First-principles data

HSE06 gives Si₂CGe (Pmn2₁, orthorhombic) a calculated Eg of 0.00 eV.
PBEsol+DMFT predicts that niobium carbide (Cmcm, orthorhombic) has a largest lasting magnetic moment of any d shell in the paramagnetic regime of 0.072 μB, a largest instantaneous d-shell moment m_inst of 1.659 μB and a quasi-particle mass in units of the bare band mass of 1.057.